Cs2Gd5Au2As5 (space group I4/mmm), (001) surface by r2SCAN => work function 1.46 eV
K-Au-In compound KAu4In2 (space group I4/mmm, #139) by r2SCAN => net moment 0.00 μB/atom